Bi4S4Br2ICl in Fmm2, no. 42 by HSE06+D3 (remark: doubtful: the cell and its end members may not have kept one structure) => E_mix (ref. Bi2S2BrI and Bi2S2BrCl, both Pmm2) 3.782 meV/atom